{"compound": "Pd5Zn4Al", "space_group": "P4/mmm", "method": "PET-OMAD-S (machine-learned potential)", "remark": "without LO-TO splitting", "maximum zone-center phonon frequency (no LO-TO splitting) [cm^-1]": 297}
{"compound": "triclinic CH3F2NOS", "space_group": "P-1", "system": "at a pressure of 2 GPa", "method": "rVV10", "remark": "without LO-TO splitting", "maximum zone-center phonon frequency (no LO-TO splitting) [cm^-1]": 3094}